ordered In0.8Ga0.2As in Imm2 (uniaxial strain ∥ [100]: -1%) was studied in DFT-PBEsol, where its energy difference ΔE with respect to the unstrained lattice equals 0.665 meV per atom and its uniaxial stress (+ tensile, − compressive) equals -0.791 GPa. Ag2BaS2Se2Sn in C2 (-1% (001) biaxial strain) was studied in PET-OMat-S+D3(BJ) (machine-learned potential), where its energy difference ΔE with respect to the unstrained lattice equals 0.876 meV per atom and its avg. in-plane stress (+ = tension) equals -0.530 GPa. Within Tersoff (force field), CSi5 in P3m1 (-1.6% (0001) biaxial strain) is found to have an energy difference ΔE with respect to the unstrained lattice of 6.307 meV per atom and an avg. in-plane stress (+ = tension) of -3.946 GPa. Within DFT-PBEsol, Cd4Hg2S3Se2Te in Cm (-2.4% (001) biaxial strain) is found to have an energy difference ΔE with respect to the unstrained lattice of 8.384 meV per atom and an avg. in-plane stress (+ = tension) of -2.043 GPa. hexagonal diamond Si in P6_3/mmc (-1.5% (10-10) biaxial strain) was studied in GFN1-xTB (tight binding), where its energy difference ΔE with respect to the unstrained lattice equals 5.497 meV per atom and its avg. in-plane stress (+ = tension) equals -2.715 GPa. CsRb3H4Se4 in P1 (-2% uniaxial strain along [100]) was studied in DFT-PBEsol, where its energy difference ΔE with respect to the unstrained lattice equals 1.129 meV per atom and its uniaxial stress (+ tensile, − compressive) equals -0.648 GPa. Within DFT-PBEsol, ordered Ge0.25Si0.75 in Cmcm (-1.5% (001) biaxial strain) is found to have an energy difference ΔE with respect to the unstrained lattice of 5.763 meV per atom and an avg. in-plane stress (+ = tension) of -3.023 GPa. Within DFT-PBEsol, Ba2LaNbO6 in C2/m (+2% strain along [010], no Poisson relaxation) is found to have an energy difference ΔE with respect to the unstrained lattice of 3.761 meV per atom and a uniaxial stress (+ tensile, − compressive) of 3.741 GPa.